At the HSE06 level, ZnGaPS (space group Pmm2, orthorhombic) shows a theoretical least direct gap of 1.85 eV and a theoretical band gap with spin-orbit coupling of 1.73 eV.
According to HSE06, PtHfO4 (space group Pmn21) has a theoretical least direct gap of 2.95 eV.
At the HSE06 level, MgPtO$_3$ (space group R$\bar{3}$, rhombohedral) shows a theoretical least direct gap of 3.95 eV.
At the HSE06 level, Rb2Pt3S4 (space group Fmmm) shows a theoretical least direct gap of 2.58 eV.